- rhombohedral LaMg2Pd2Sn2 (R-3m, rhombohedral): r2SCAN cell volume per atom 22.0 Å³/atom
- BaCaSn3 (Cmce): r2SCAN barium 5p occupation number per atom 6.0, occupied Ba 5p band centre relative to E_F -14.32 eV, tin 5s occupation number per atom 1.6, occupied Sn 5s band centre relative to E_F -7.18 eV, tin 5p occupation number per atom 3.2, occupied Sn 5p band centre relative to E_F -2.29 eV